DFT results

crystal  symmetry  theory  average DOS within approximately ±0.4 eV of the Fermi level [states/eV per atom]
TaNbSn₄  I4/mcm  SCAN  0.532